Computed values

[rev-vdW-DF2] AlEt3 adsorbed on bare NiAl(110), coverage 1.08 per nm², intact: shortest bond from adsorbate Al to surface Ni = 2.67 Å
[vdW-DF2] AlMe2Cl adsorbed on bare Ni(100), coverage 1.04 per nm², intact (remark: at best metastable, as a reacted form is lower in r2SCAN+rVV10): shortest bond from adsorbate Al to surface Ni = 2.41 Å